First-principles data

r2SCAN+rVV10 with HSE06 band edges predicts that Pm-3m HoRh(110) on F-43m ZnS(110) (remark: this method failed a lab check: a barrier's change between two metals on one substrate; 4f levels left out) has an electron barrier of 1.15 eV and a hole barrier of 2.26 eV.